First-principles data

Task: estimate the GGA-PBEsol result for Pb3 S1 Se2 (#12) (ordered Immm structure).
Answer: energy relative to the C2/c order 0.167 meV/atom

Task: estimate the GGA-PBEsol result for NiPd3Au3Al (C2).
Answer: energy relative to the C2/c order -7.101 meV/atom

Q: What does LAK give for Na1 Sb1 Te2 (#38) (P1-type order, 50% pairs of dissimilar atoms) (remark: doubtful: it includes the strain energy of another functional's geometry)?
A: The energy relative to the C2/c order is 44.29 meV/atom.